DFT results

Task: estimate the r²SCAN result for the orthorhombic CoPd₂Te₂(010) surface (Ibam, No. 72) (Te-terminated, with Pd beneath).
Answer: μ_loc (topmost Co atoms) 1.11 μ_B